DFT results

mBEEF run on AgSbS (space group Pnma, no. 62), (100) slab, 18.5 Å film (remark: doubtful: it includes the strain energy of another functional's geometry) finished: surface energy γ = 0.18 J/m2
DFT-PBEsol run on Ta5NbMo6 (space group Immm), (001) surface, 6.8 Å film finished: calculated band gap Eg = 0.00 eV
r²SCAN+SOC run on CdSr₂Sb₂ (space group Cmc2₁, no. 36), (110) slab, 9.1 Å film (remark: doubtful: it includes the strain energy of another functional's geometry) finished: surface energy γ = 0.76 J/m2
B3LYP run on Cd5HgS3Se3 (space group Cm) finished: calculated band gap Eg = 1.63 eV
DFT (r2SCAN) run on Ga3Al3N4P2 (space group P-4m2), C substituting for P, 1 in 8 finished: unit-cell parameter a = 3.361 Å, c lattice constant = 14.04 Å, mean dopant-site bond length (CN = 4) = 1.942 Å, ΔV/V (per-atom volumes) = -2.320 %
MS-B86bl run on A15 SnNb₃, Cr replacing Nb (Cr(Nb)), 1 in 24 (remark: doubtful: it includes the strain energy of another functional's geometry) finished: energy of substitution = 0.77 eV
HSE12s run on Cr₂Ti₂C₃ (space group C2/m, no. 12), (110) slab, 11.3 Å film finished: average DOS within approximately ±0.2 eV of the Fermi level = 0.385 states/eV per atom
HISS run on In₃Ti₄, film, in (0001) orientation,, about 12 Å thick ({0001} on the underlying hexagonal axes), with Zn for the outermost In finished: calculated band gap Eg = 0.00 eV
TM run on MnSc₂S₄ (space group Fd3̄m, no. 227), neutral antisite Sc on the Mn sublattice (Sc(Mn)), 28-atom cell, from the pure elements (remark: not the ground state; doubtful: it includes the strain energy of another functional's geometry) finished: ΔEf = -1.98 eV
DFT-PBEsol run on AlFe (space group Pm3̄m, no. 221), Ta replacing Fe (Ta(Fe)), 1 in 16 finished: energy of substitution = 1.29 eV
HISS run on ZrS₂ (space group R3̄m, no. 166) finished: calculated band gap Eg = 2.15 eV [experiment: ZrS2 (P-3m1): band gap = 1.82 eV]
DFT-PBEsol run on AuHfN (space group I4/mmm, no. 139), (100) slab, 5.8 Å film (remark: doubtful) finished: WF = 4.00 eV
DFT-PBEsol run on Ag₄CuNiIr (space group Cm, no. 8) finished: average volume per atom = 14.6 Å³/atom
mBEEF run on Al₃Ti₂ (space group P4/m, no. 83), Ge replacing Al (Ge(Al)) (next to 6 Al and 6 Ti), 1 in 24 finished: average DOS within approximately ±0.4 eV of the Fermi level = 0.548 states/eV per atom
DFT (LDA) run on Rh₈Ir (space group I4/mmm, no. 139), (001) slab, 7.6 Å film finished: average DOS within approximately ±0.2 eV of the Fermi level = 1.895 states/eV per atom
DFT-PBEsol run on CaBaGe (space group Pnma, no. 62), (100) slab, 4.2 Å film finished: electron affinity χ = 2.14 eV
r²SCAN+D3(BJ)-ATM run on brownmillerite-type Al₂Ca₂O₅, Mo replacing Al (Mo(Al)) (6-fold site), 1 in 8 finished: calculated ε(lowest unoccupied) − ε(highest occupied) = 1.966 eV
vdW-DF3-opt2 run on RhTa (space group Pmma, no. 51), (001) slab, 14.3 Å film finished: average DOS within approximately ±0.4 eV of the Fermi level = 0.935 states/eV per atom
PET-MAD-S 1.6 (machine-learned potential) run on AgIr₃Sc₄ (space group R3̄m, no. 166), neutral antisite Ag on the Ir sublattice (Ag(Ir)) (14-fold site), 32-atom cell, from the pure elements finished: ΔEf = 1.72 eV
DFT (r2SCAN) run on CaAg2Zn2 (space group I4/mmm), (100) surface, 8.3 Å film finished: surface energy γ = 0.90 J/m2
MS-PBEl run on SnGeSSe₃ (space group P3m1, no. 156), neutral antisite S on the Sn sublattice (S(Sn)) (next to 3 S and 3 Se), 36-atom cell, from the pure elements (remark: doubtful: it includes the strain energy of another functional's geometry) finished: ΔEf = 2.64 eV
DFT-PBEsol run on TaTi₂, film, in (101̄1) orientation,, about 9 Å thick, with Sc for the outermost Ti finished: average nearest-neighbor distance ⟨dNN⟩ = 2.692 Å, distance between the outermost atomic planes = 8.247 Å, distance from a substituent to the closest unsubstituted atom of the slab = 2.787 Å
hybrid DFT (HSE06) run on CdAg₂SiSe₂Te₂ (space group Fmm2, no. 42), (110) slab, 15.1 Å film finished: electron affinity χ = 3.96 eV
DFT-PBEsol run on MgPb3S3Se (space group Cm) finished: calculated band gap Eg = 0.61 eV
DFT-PBEsol run on LaIrGeN (space group P4/nmm), (100) surface, 10.1 Å film finished: surface energy γ = 1.43 J/m2
DFT-PBEsol run on GaRh₅Mg₂B₂ (space group P4/mbm, no. 127), In replacing Ga (In(Ga)), 1 in 4 finished: energy of substitution = 1.13 eV
DFT (LDA) run on Co₂Mg₂Ge (space group P4/mbm, no. 127) (remark: doubtful: it includes the strain energy of another functional's geometry) finished: E_form = -0.21 eV/atom
DFT-PBEsol run on AlCdY (space group Cmcm, no. 63) finished: average DOS within approximately ±0.4 eV of the Fermi level = 0.616 states/eV per atom
hybrid DFT (HSE06) run on Sc₈Se₃S₄ (space group C2/m, no. 12), neutral Se interstitial (Seᵢ), 30-atom cell, from the pure elements (remark: doubtful: it includes the strain energy of another functional's geometry) finished: ΔEf = -3.63 eV
DFT (r2SCAN) run on AlFeCrHf (space group F4̄3m, no. 216) finished: E_form = -0.24 eV/atom
DFT-PBEsol run on Fe2CoPt2Ni (space group P4mm) finished: bulk elastic modulus = 230 GPa
DFT (LDA) run on Sn₂Si₅C (space group I4̄, no. 82) finished: hole eff. mass (directional harmonic avg.) = 0.273 mₑ